Calculated properties

Be on B's site next to interstitial H in BN [F-43m] (charge -1, spin 1/2, about C3v symmetry, nucleus: B with 4 N at 1.54 to 1.59 Å and 1 H at 1.62 Å, 1.62 Å from the atom with the most spin, mean of 3 alike) was studied in HSE06 (remark: this charge is never the stable one), where its quadrupole coupling eQVzz/h of ¹¹B equals -0.48 MHz, its field-gradient asymmetry η equals 0.36, its net spin on the atom (in its Voronoi cell) equals 0.005 electrons and its net p spin on the atom (in its PAW sphere) equals -0.005 electrons.